formula & case & functional & remark & result \\
\hline
c-Si & scandium interstitial defect, charge 0, spin 3/2, about Td symmetry, nucleus: Sc with 10 Si at 2.50 to 2.79 Å, part of the defect and with the most spin & DD-PBE0 on HSE06 geometries & the ground state is unsure; sensitive to the k-mesh & net spin within the atom's Voronoi cell 0.591 electrons \\
4H-SiC & defect pair of a boron atom occupying a silicon lattice site and a carbon interstitial, 4H polytype, charge 0, spin 1/2, on the hexagonal site of Si, about Cs symmetry, nucleus: Si with 4 C at 1.87 to 1.94 Å, 2.94 Å from the atom with the most spin, mean of 2 alike & HSE06 & - & net spin within the atom's Voronoi cell 0.034 electrons; l = 0 projected spin population in the atom's PAW sphere 0.009 electrons; p-orbital spin population in the atom's PAW sphere 0.016 electrons; d-orbital spin population in the atom's PAW sphere 0.001 electrons \\